Crystal & Theory & q_W (Hirshfeld, product 1) [e] & r(H-H) for the newly formed bond in product 2 [Å] & Mayer BO (new H-H bond, product 2) \\
\hline
gas-phase abstraction W((CH3)3CN)2(N(CH3)2)2 + H → W(CH3C(CH2)(CH3)N)((CH3)3CN)(N(CH3)2)2 + H2 & ωB97X-D3(BJ) & 0.65 & 0.76 & 1.00 \\